* amorphous InGaZnO4, O atom (bonded to 1 In, 2 Ga and 1 Zn at 1.90 to 2.32 Å), defect-free, quenched sample 4: HSE06 on r2SCAN geometries (remark: such values missed their lab check; a learned potential made the glass) ¹⁷O QCC (C_Q) 3.01 MHz
* monoclinic HfO2(-111) hydroxylated to 2.3 bridged and 2.3 terminal OH groups/nm², O atom (in CH3O3S; bonded to S, and to Hf of the surface; one of 2 alike) of the adsorbed product of the step OH* + MeSO3H → O3SMe* + H2O, coverage 0.76 per nm²: PBEsol ΔSCF on r2SCAN+rVV10 geometries (remark: not checked against measurements; the product may have lower forms) O 1s core-electron binding energy (CEBE) shift referenced to O attached to S in an isolated CH3SO3H molecule -1.01 eV
* Cu(111) (clean surface), reaction [C2F3O2]* + Hf(NMe2)4 → NMe2* + [C2F3O2]Hf(NMe2)3* (Hf(NMe2)4 = tetrakis(dimethylamido)hafnium) at a full inhibitor layer of CF3COOH (bound by CF3COOH → C2O2F3* + ½ H2; 6.1 per nm²), 1.48 nm² cell: optB88-vdW//r2SCAN+rVV10 (remark: not checked against measurements; a lower path may exist; from a constrained structure, not a true saddle; the adsorbed precursor is ionized, so this holds only at about one per cell) transition-state energy relative to the adsorbed state 5.12 eV
* amorphous Ga-Zn-O with Ga:Zn = 1:1, O atom (of a hydroxyl; neighbours Zn at 1.97 Å (which has 4 O), Zn at 1.98 Å (4 O), Zn at 2.26 Å (4 O); H at 0.973 Å; 0.97 Å from the defect) at interstitial H (charge -1; as a hydroxyl; nearest metals Zn at 2.5 Å, Ga at 2.6 Å, Zn at 2.6 Å, Zn at 2.6 Å and Zn at 2.6 Å): r²SCAN (remark: such values missed their lab check; a learned potential made the glass; it may ionize in a larger cell; metals trap two of the electrons, and in HSE06 such forms are almost never as stable as charge +1; includes a lasting rearrangement of the glass) ¹⁷O QCC (C_Q) -5.74 MHz, η (EFG) 0.67
* cleavage of hydrogen from surface-bound CH2CHC, with CHCHC and H both staying adsorbed, on RuAl(100) terminated by aluminum: rev-vdW-DF2 (remark: this method missed its lab check) energy barrier for the surface reaction from the adsorbed initial state 1.23 eV
* an SnS-type monolayer of SnSe, at +4% strain along the armchair axis with the other axis held, relaxed from a polar start: r2SCAN+rVV10 (remark: not checked against measurements) shortest tin–selenium distance for 5-coordinate tin 2.70 Å, largest Sn-Se separation within the 5-atom coordination shell of Sn 3.50 Å
* CH4 adsorbed on Al/Co-terminated CoAl(110): rev-vdW-DF2 (remark: this method missed its lab check) surface binding energy of the adsorbate, E_b (negative if bound) -0.12 eV
* ferroelectric Pca2_1 Hf0.5Zr0.5O2(111) film sandwiched between Ru(0001) electrodes under short-circuit conditions, 6 cation planes thick, ordered alloy, hcp Ru strained to fit the film, abrupt single-domain model, polarization counted from cubic fluorite, polarized from bottom to top, with one added O atom just above cation plane 1 from the bottom (by its place in the cubic fluorite), one per 45 Å², neutral cell: PBEsol on r2SCAN+rVV10 geometries (remark: not checked against measurements; the defect is spread over several sites) formation energy of the added O (relative to O2 at 0 K, uncorrected) -1.81 eV
* reaction Cu(dmap)2* → Cu(CH3N(CH3)CH2CH(CH2)O)(dmap)* + H* on Al-terminated θ-CuAl2(001) precovered with 3.8 CH3 per nm², 1.83 nm² cell, dmap: 1-dimethylamino-2-propoxide: optB88-vdW//rev-vdW-DF2 (remark: the same calculation in rev-vdW-DF2 missed its lab check on clean surfaces' barriers; the surface itself rearranges; the layer rearranges into a higher form than its reference, and a lower one may exist; the search may have missed a lower arrangement of the layer) energy barrier for the surface reaction from the adsorbed initial state 1.54 eV, E_TS − E(gas-phase reactant) -3.30 eV
* hydrogenated amorphous silicon carbonitride (SiCN:H) with 39% H (modelled as Si36N22C28H54), reaction Si-CH3 + H2S → Si-SH + CH4 of one molecule with one Si-CH3 bond, at one 1.87 Å bond picked for a low product, with the attacked Si bonded to 2 N and 2 C, and the leaving C to 3 H and 1 Si at angles of 109°, 110° and 114° to the bond: PBE0-D3(BJ) on r2SCAN+rVV10 geometries (remark: not checked against measurements; the glass is a bond-switching model) energy of the pre-reaction complex relative to the gas-phase molecule and the bare glass -0.30 eV
* an adlayer of CN on Mo/N-terminated β-Mo2N(001), 1.08 nm² cell: optB88-vdW//rev-vdW-DF2 (remark: not checked against measurements; the surface itself rearranges; at best metastable in rev-vdW-DF2; a forced packing, past saturation) adlayer energy of formation normalized per adsorbate, 14.8 adsorbates per nm², reference gases CH4, NH3 and H2 3.03 eV
* GaSb (space group F-43m), intrinsic stacking fault on (111): LDA on r2SCAN geometries change in electron potential energy across the fault in the direction of the cation face -0.021 eV